Computed values

Task: estimate the r2SCAN+rVV10 result for a freestanding ZrO$_2$ membrane with (010) faces and 6 cation layers, derived from the monoclinic P21/c polymorph (HF coverage of 2 per 27 Å² on each side) (remark: not checked against measurements).
Answer: surface stress along the 5.13 Å cell edge (tensile positive) -0.89 N/m, diagonal component of the surface stress tensor perpendicular to the 5.13 Å lattice vector (tension taken as positive) -1.19 N/m and unsigned shear surface stress along the cell's 5.13 Å side 0.47 N/m